DFT results

When Rh(cyclo[CCHCHCHCH])(cod) adsorbed on Rh(100) (cod: 1,5-cyclooctadiene) is calculated with rev-vdW-DF2 (remark: this method missed its lab check; an adsorbate's ring lies on the surface, and has nearly left its metal), the E$_{form}$ (ref. Rh(s), CH$_4$(g), H$_2$(g)) is 10.21 eV.